Task: estimate the HSE06@PBE result for Ge₂SiN₄ (Cc, monoclinic).
Answer: calculated smallest direct gap 4.251 eV

Q: What does revTPSS give for AlSb (aluminum antimonide) (Cmcm, orthorhombic)?
A: The calculated band gap is 0.00 eV.
When AlSb (sphalerite, F-43m) is measured, the band gap is 1.6 eV (298 K).